Computed values

Task: estimate the ωB97M-V//ωB97X-D3(BJ) result for gaseous RhHCl2 (name: dichlorohydridorhodium) (remark: a ground state's spin is unsure).
Answer: Rh 4d contribution to the orbital from which the electron is removed in vertical ionisation 65 %, Cl 3p contribution to the orbital from which the electron is removed in vertical ionisation 26 %, Rh 5s contribution to the orbital from which the electron is removed in vertical ionisation 6 % and r$_{rms}$ of the orbital vacated on vertical ionisation 1.5 Å

Q: What does PBEsol give for the band of the O-H stretch of weakly hydrogen-bonded OH bonded to Si (one mode per cell) at the reacting site before the step O-H* + SiH2I2 → O-SiH2I* + HI on (101) surface of α-cristobalite SiO$_{2}$ with 4.9 Q³ silanols/nm² (simulation cell of 1.6 nm²) (remark: not checked against measurements; rough, from few k-points)?
A: The absolute IR intensity A per cell (E ∥ surface, both directions summed) is 540 km/mol.

Task: estimate the PBEsol (partly with r2SCAN force constants) + T-matrix and Boltzmann transport result for a vacancy on the As sublattice of zinc-blende GaAs (q = +1, defect density 1×10²⁰ cm⁻³, RTA at 300 K, without phonon-carrier scattering) (remark: the same calculation in r2SCAN missed its lab check on dopants that give free carriers; the defect's scattering is probably a little low; a lower structure may have been missed; this charge state may not be the stable one).
Answer: ν at 50% cumulative κ$_{L}$ 1.0 THz and phonon mean free path at 50% cumulative thermal conductivity 190 nm

Task: estimate the transition-state theory on rev-vdW-DF2//r2SCAN+rVV10 result for the reaction Ge2H6(g) → Ge2H5* + H* (dissociative adsorption) at two neighbouring atoms of a step's edge (bare Si and bare Si) on otherwise H-terminated Si(001)-(2×1) with nonrebonded SB steps (surface supercell of 4.73 nm²) (remark: r2SCAN+rVV10 missed its lab check on barriers; a barrierless path may exist; a spin crossing wasn't calculated).
Answer: log10 of the rate in s⁻¹ per unoccupied site for gas-phase reactant at 1 Torr crossing the barrier at 600 °C 4.0, log10 of the rate in s⁻¹ per unoccupied site for gas-phase reactant at 1 Torr crossing the barrier at 800 °C 3.7 and log10 of the rate in s⁻¹ per unoccupied site for gas-phase reactant at 1 Torr crossing the barrier at 1000 °C 3.4

Task: estimate the PBE0-D3(BJ)/SMD//B3LYP-D4 with no outer waters result for the aqueous conversion of [Mn(NO3)(OH)(H2O)4] (octahedral, sextet, ligand bound by 1 O) to [Mn(NO3)(OH)(H2O)2] (trigonal bipyramidal, sextet, ligand bound by 2 O) (balanced by liquid water; ligand, in any protonation state: nitrate) (remark: not checked against measurements).
Answer: standard free energy change ΔG° at 25 °C -3.8 kJ mol⁻¹

Task: estimate the PBEsol on HSE06 geometries result for the point defect P$_{N}$ in wurtzite AlN in P6$_{3}$mc, #186 (charge +3, spin 1/2, about C1 symmetry, nucleus: Al with 4 N at 1.87 to 1.91 Å, 4.97 Å from the atom with the most spin) (remark: a lower, rearranged state exists; the isotropic part lacks core polarization).
Answer: isotropic ²⁷Al HFCC 8.12 MHz and ²⁷Al anisotropic hyperfine constant b (A∥ = a + 2b) 2.09 MHz

Task: estimate the r2SCAN-D4//ωB97X-D3(BJ) result for gas-phase Zr(OH)$_{2}$⁺ production via e⁻ + Zr(OH)$_{3}$ → Zr(OH)$_{2}$⁺ + OH + 2e⁻ (remark: not checked against measurements).
Answer: thermochemical threshold E$_{th}$(0 K) 11.69 eV

Task: estimate the RPBE//rev-vdW-DF2 result for a cyclopentadienyl (Cp) adlayer on Al/Rh-terminated RhAl(110) (A = 1.01 nm²) (remark: not checked against measurements; a forced packing, past saturation).
Answer: average formation energy per adsorbate with respect to CH$_{4}$ and H$_{2}$ gases, 5.9 adsorbates/nm² 8.39 eV

Q: What does r2SCAN+rVV10 give for one bismuth atom on an unsupported 1T-HfSe$_{2}$ monolayer with two selenium vacancies, one on each side, at the closest possible distance (relaxed adsorption geometry) (remark: the spin state depends on the k-mesh)?
A: The Hirshfeld magnetic moment of Bi is 0.00 μ_B and the total magnetic moment is 1 μ_B.

Q: What does LAK ΔSCF on r2SCAN geometries give for the metal atom (of those within 4 Å) whose 1s level changes most at interstitial H (charge +1) in amorphous indium-gallium oxide (2:1 In:Ga) (remark: not checked against measurements; a learned potential made the glass; some sites include a lasting rearrangement of the glass)?
A: The In 3d binding energy shift scatter (1σ, 6 sites where the selected atom is In) is 0.24 eV.

Q: What does transition-state theory on rev-vdW-DF2//r2SCAN+rVV10 give for the reaction Mo(CO)6 → Mo(CO)5* + CO at a full inhibitor layer of hexanethiol (bound by HexSH + OH* → C6H13S* + H2O; 4.5 per nm²) on non-crystalline Al$_{2}$O$_{3}$ with 7.2 surface OH groups per square nanometer (1.11 nm² periodic slab, gas held at 10 Pa) (remark: not checked against measurements; from a constrained structure, not a true saddle; one patch of a glass that a learned potential made; the final products' energy is unknown; the slab has a lower form; with estimated vibrations)?
A: The log₁₀ of the net reaction rate per surface site (s⁻¹) at 150 °C, side reactions ignored is -59.2, the log₁₀ of the net reaction rate per surface site (s⁻¹) at 250 °C, side reactions ignored is -48.0 and the log₁₀ of the net reaction rate per surface site (s⁻¹) at 350 °C, side reactions ignored is -40.3.

Q: What does r2SCAN+rVV10 give for a free-standing ($\bar{1}$11) slab of monoclinic (P21/c) ZrO$_{2}$ with 5 cation layers (+1.5% in-plane biaxial strain, unpassivated) (remark: the same calculation in HSE06 missed its lab check; the k-mesh can miss a band edge)?
A: The ionisation energy from the bulk band edge (mean of both faces) is 7.05 eV.

Q: What does r2SCAN give for an O atom (bonded to 3 Ga; 3.30 Å from the defect) at an O vacancy (charge +2; the missing O was bonded to 1 In and 2 Ga; nearest metals Ga at 2.2 Å, In at 2.6 Å, Ga at 3.0 Å, Zn at 3.4 Å and In at 3.5 Å) in amorphous oxide with a metal composition of In:Ga:Zn = 1:3:2 (remark: not checked against measurements; a learned potential made the glass; includes a lasting rearrangement of the glass; without the cell's charged background, about 0.2 eV higher per unit of positive charge; with the core hole its sign may differ)?
A: The initial-state O 1s binding energy relative to the average for oxygen in the defect-free film is -0.15 eV and the initial-state O 1s core-level binding energy shift relative to the same atom in the defect-free structure is -0.48 eV.

Q: What does r2SCAN give for a Zn atom (bonded to 3 O and 1 H; to 4 O without the defect; 1.74 Å from the defect) at an O vacancy holding one H (charge +1; as H on metal; the missing O was bonded to 1 Ga and 2 Zn; nearest metals Ga at 1.9 Å, Zn at 2.1 Å, Zn at 2.2 Å, Zn at 3.0 Å and Ga at 3.0 Å) in low-density amorphous structure of InGaZnO$_{4}$ at 5.24 grams per cubic centimetre (remark: not checked against measurements; a learned potential made the glass; includes a lasting rearrangement of the glass; without the cell's charged background, about 0.2 eV higher per unit of positive charge; with the core hole its sign may differ)?
A: The initial-state Zn 1s binding energy relative to the average for zinc in the defect-free film is 0.92 eV and the initial-state Zn 1s core-level binding energy shift relative to the same atom in the defect-free structure is 0.82 eV.

Task: estimate the rev-vdW-DF2 result for the CH$_{3}$CN adsorbate on the Al/Ni-terminated NiAl(110) facet.
Answer: change in zero-point energy upon adsorption 0.02 eV, Bader charge on the adsorbate (net) -1.48 e, Δφ on adsorption at 0.94 nm² per adsorbate -0.45 eV and highest harmonic vibrational frequency of the adsorbate 3023 cm-1

Task: estimate the r2SCAN-D4//ωB97X-D3(BJ) result for the gas-phase ion-pair formation e⁻ + Si(CF3)Cl → Si(CF3)⁺ (rearranged) + Cl⁻ + e⁻ (remark: not checked against measurements).
Answer: thermochemical threshold E$_{th}$(0 K) 7.65 eV

Q: What does RPBE//rev-vdW-DF2 give for CH$_{2}$CH(ads) on Mo(110) (remark: the same calculation in rev-vdW-DF2 missed its lab check; some starts fell apart, so it may be short-lived)?
A: The formation energy with CH$_{4}$(g) and H$_{2}$(g) as reference states is 1.65 eV.

Task: estimate the HSE06 ΔSCF on r2SCAN+rVV10 geometries result for a surface Ga atom (bonded to 4 O; 3.4 Å below the surface's top heavy atom; one of 4 alike) of hydroxylated β-Ga2O3(010), with 5.8 terminal OH and 5.8 bridging OH per nm² (remark: its lab check passed, but had no case like this; its calibration, in a metal, may not carry over).
Answer: Ga 2p3/2 ionization potential (IP, relative to vacuum, aligned to one experimental line) 1122.84 eV

Task: estimate the r2SCAN with HSE06 band edges result for the point defect W$_{C}$ in 4H-SiC (substitutional site 2b, coordination number 4 with Si ligands, mean bond length at the site 1.88 Å).
Answer: ZPL of the conduction-band-to-defect transition (initial charge state +2) 1.83 eV, structural relaxation energy after a defect of charge +2 captures an electron 0.78 eV, ⟨ħω⟩ (e⁻ capture, initial q = +2) 36 meV, lower limit of the Huang-Rhys parameter for electron capture at q = +2 21.3, classical NMP barrier (e⁻ capture, initial charge state +2) 0.36 eV and free-to-bound emission linewidth at 300 K (electron capture in charge state +2) 0.51 eV

Task: estimate the HSE06 result for Au$_{2}$HfAl in Fm$\bar{3}$m, #225 (structure optimized with r2SCAN) (remark: the lattice has imaginary phonons at 295 K in one or more functionals).
Answer: areal ballistic conductance for transport normal to the (001) plane 0.518 ×10¹⁵ S/m², areal ballistic conductance for transport normal to the (110) plane 0.547 ×10¹⁵ S/m² and areal ballistic conductance for transport normal to the (111) plane 0.586 ×10¹⁵ S/m²

Q: What does ωB97M-V with measured sublimation enthalpies and rev-vdW-DF2's formation energy of the solid give for the reaction Cu(hfac)2(g) + 2 Al(C2H5)3(g) → CuAl2(s) + 3/2 CF3CHCHC(CF3)O(g) + 6 C2H4(g) + HCHO(g) + 3/2 CO(g) + 3 HF(g) (hfac: hexafluoroacetylacetonate) (remark: this method missed its lab check)?
A: The enthalpy change of the reaction at 298 K is 4.41 eV.

Task: estimate the ωB97M-V/SMD//B3LYP-D4 result for the transition state in the aqueous cleavage of the Ge-H bond of GeH3-H by HF2⁻ (3 further explicit waters, etchant at 1 mol/L, direct path with no adduct; at this point: Ge-F forms, Ge-H breaks and H transfer).
Answer: Wiberg index of the scissile Ge–H bond to the leaving group 0.38, IAO atomic charge at the Ge centre 0.69 e, intrinsic atomic orbital (IAO) charge of the departing hydrogen -0.25 e and WBI of the forming Ge–F bond 0.37

Task: estimate the r2SCAN result for cleavage along a (110) plane decorated with H interstitials in InP in F$\bar{4}$3m, #216 (H sheet density 4.05/nm² (1 per primitive cell of the plane), electrically neutral cell, separated between planes spaced 2.09 Å, both halves ending in In and P, relaxed surface carrying H after separation) (remark: may be a surface state).
Answer: ionization potential (IP) of the highest occupied state for the H-decorated surface 4.38 eV

Task: estimate the LAK on r2SCAN geometries result for a Zn atom (bonded to 4 O at 1.91 to 2.00 Å) (the lower in coupling of 2 such) in amorphous oxide with a metal composition of In:Ga:Zn = 3:1:2 (defect-free, melt-quenched sample 1) (remark: such values missed their lab check; a learned potential made the glass).
Answer: C_Q(⁶⁷Zn) 14.6 MHz

Q: What does rev-vdW-DF2 give for substitutional defect Sb_Mo in an unsupported 2H-MoTe$_{2}$ sheet one monolayer thick (remark: its spin or shape changed in this method; such values missed their lab check)?
A: The transition level ε(-1/-2) measured from the VBM is 1.49 eV, the transition level ε(-1/-2) measured down from the CBM is -0.38 eV and the charge-state transition energy E(-1/-2) on the absolute vacuum scale is -3.59 eV.

Task: estimate the r2SCAN ΔSCF on r2SCAN+rVV10 geometries result for a Cl atom (bonded to Ta) of intact adsorbed TaCl5 on adsorbate-free Ru (0001) facet (adsorbed at a surface density of 0.99 × 10¹⁴ per cm²) (remark: its lab check passed, but had no case like this; a charge-transfer final state, so the main line may lie higher).
Answer: Cl 2p3/2 core-level binding energy relative to E$_{F}$ (calibrated against one experimental peak) 197.72 eV

Task: estimate the unimolecular rate theory on r2SCAN-D4//PBE0-D3(BJ) result for gaseous NiCp(NO) (10 Pa in N$_{2}$ carrier gas at 100 Pa) (remark: the same calculation in ωB97M-V missed its lab check on main-group rates; the program warned about an electronic state).
Answer: decadic logarithm of the maximum total rate coefficient for single-step unimolecular decomposition in s⁻¹ at 100 °C -33.4, decadic logarithm of the maximum total rate coefficient for single-step unimolecular decomposition in s⁻¹ at 200 °C -22.2, decadic logarithm of the maximum total rate coefficient for single-step unimolecular decomposition in s⁻¹ at 300 °C -14.9, decadic logarithm of the maximum total rate coefficient for single-step unimolecular decomposition in s⁻¹ at 400 °C -9.7 and lower bound on decomposition temperature T$_{dec}$, defined by a total one-step unimolecular rate of 0.01 s⁻¹ 640 °C

Q: What does B2GP-PLYP-D3(BJ)//ωB97X-D3(BJ) give for the gas-phase dissociative electron attachment e⁻ + Hf(NMe2)2(OMe) → Hf(NMe2)2 + OCH3⁻ (remark: not checked against measurements)?
A: The thermochemical threshold E$_{th}$(0 K) is 3.50 eV.

Task: estimate the r2SCAN with half a core hole result for an O atom (neighbours Ga at 1.90 Å (which has 4 O), Ga at 1.92 Å (5 O), In at 2.07 Å (5 O)) in amorphous indium-gallium oxide (1:1 In:Ga) (non-defective cell, melt-quench realization 1, spectrum broadened by 1 eV, photon energies calibrated using the experimental ZnO peak) (remark: not checked against measurements; a learned potential made the glass).
Answer: cross section at the 1st of 4 maxima in the O K-edge NEXAFS spectrum 1.00 Mb, σ$_{abs}$ at O K-edge peak 2 of 4 0.99 Mb, photoabsorption cross-section σ at the 3rd of 4 O K-edge peaks 0.93 Mb and O K-edge XAS peak cross-section (peak 4 of 4) 0.51 Mb

Q: What does optB88-vdW//r2SCAN+rVV10 give for the reaction WCl5 → WCl4* + Cl* on bare (0001) face of cobalt (supercell area of 0.84 nm²) (remark: r2SCAN+rVV10 missed its lab check on barriers; its electronic state is in doubt)?
A: The reaction barrier from the adsorbed state is 0.11 eV.

Q: What does r2SCAN+rVV10 give for a free-standing ($\bar{1}$01) slab of monoclinic (P21/c) Hf$_{0.5}$Zr$_{0.5}$O$_{2}$ with 8 cation layers (layer-by-layer Hf/Zr alternation, 2 O per surface exchanged for F (2 F per O) in a 35 Å² cell) (remark: not checked against measurements)?
A: The effective CN in cation plane 1, numbered from the surface inward and averaged over both faces is 5.8, the effective CN in cation plane 2, numbered from the surface inward and averaged over both faces is 6.7, the effective CN in cation plane 3, numbered from the surface inward and averaged over both faces is 6.7 and the effective CN in cation plane 4, numbered from the surface inward and averaged over both faces is 6.7.

Q: What does r2SCAN give for an In atom (bonded to 6 O; 3.46 Å from the defect) at interstitial H (charge -1; as a hydroxyl; nearest metals Zn at 2.6 Å, In at 2.7 Å, In at 2.8 Å, Zn at 2.9 Å and In at 3.1 Å) in amorphous indium-zinc oxide (2:1 In:Zn) (remark: not checked against measurements; a learned potential made the glass; it may ionize in a larger cell; metals trap two of the electrons, and in HSE06 such forms are almost never as stable as charge +1; without the cell's charged background, about 0.2 eV higher per unit of positive charge; with the core hole its sign may differ)?
A: The initial-state In 1s binding energy relative to the average for indium in the defect-free film is -0.28 eV and the initial-state In 1s core-level binding energy shift relative to the same atom in the defect-free structure is 0.17 eV.